We ran HSE06 on r2SCAN geometries on an O atom (bonded to 1 In, 2 Ga and 1 Zn; 3.40 Å from the defect) at interstitial H (charge +1; as a hydroxyl; nearest metals Ga at 2.4 Å, Zn at 2.5 Å, Zn at 2.6 Å, In at 2.9 Å and Zn at 2.9 Å) in amorphous InGaZnO4 generated with a cooling rate of 270 K/ps (remark: such values missed their lab check; a learned potential made the glass; includes a lasting rearrangement of the glass) and found that its quadrupole coupling C_Q of ¹⁷O is -1.93 MHz.